{"formula": "Ag2Sn3SiAs6", "sg": "P1", "xc": "DFT-PBEsol", "volume [Å³ per atom]": 26}
{"formula": "Ru2Ir3Co", "sg": "Amm2", "xc": "SevenNet-0 (machine-learned potential)", "remark": "without LO-TO splitting", "highest zone-center phonon frequency [cm⁻¹]": 195}